Simulation summary

We ran r2SCAN on Ca2Ir4ZnSi3 (space group P-4m2) and found that its a-axis lattice constant is 4.127 angstrom and its unit-cell edge length c is 9.950 angstrom. We ran r2SCAN on the Pb_{Mg} defect in antiperovskite MgCo3C (1 in 8) (remark: doubtful) and found that its DOS within ~0.4 eV of EF is 0.795 states/eV per atom and its net spin magnetization integrated over the cell is 22.8 μ_B. We ran rVV10 on a sheet of AuTlBr4 (space group C2/m) (2 layers) and found that its calculated minimum direct band gap is 0.879 eV. When a (11-20)-oriented surface of Sc2SeS (space group R3m, #160) (10.9 Å film) is calculated with HSE06 (remark: doubtful: it includes the strain energy of another functional's geometry), the specific surface energy is 1.15 J/m^2. When the neutral v_{Rb} defect in CsRbNa2Se2 (space group P4mm, #99) (24-atom cell, from the pure elements) is calculated with r2SCAN, the ΔEf is 2.98 eV. We ran HSE06 on a (001)-oriented surface of V3CrMn (space group Cmcm, #63) (4.0 Å film) (remark: doubtful: it includes the strain energy of another functional's geometry) and found that its specific surface energy is 3.32 J/m^2. We ran HSE06 on the neutral v_{Ir} defect in Ru2IrSi3 (space group P4/mmm, #123) (24-atom cell, from the pure elements) (remark: doubtful: it includes the strain energy of another functional's geometry) and found that its ΔEf is 0.43 eV. When a nanosheet of SnZnS2 is calculated with r2SCAN+D3(BJ)-ATM (remark: doubtful), the CBM depth below vacuum is 4.03 eV. We ran HSE06 on a (010)-oriented surface of Hg3Zn2SeTe4 (space group Imm2, #44) (8.9 Å film) and found that its specific surface energy is 0.18 J/m^2. When the neutral v_{Te} defect (next to 3 Pb and 3 Sn) in Pb3CdSn2Te6 (space group Pm, #6) (24-atom cell, from the pure elements) is calculated with HSE06 (remark: doubtful: it includes the strain energy of another functional's geometry), the ΔEf is 1.95 eV. We ran r2SCAN+rVV10 on Ta2Nb3Fe (space group Cm, #8) and found that its DOS within ~0.4 eV of EF is 0.967 states/eV per atom, its spin polarization near the Fermi level is -3.34 % and its highest spin magnetic moment among all atomic sites is 1.987 μ_B. When YInS3 (space group Cm, #8) is calculated with B1WC, the calculated band gap Eg is 1.90 eV.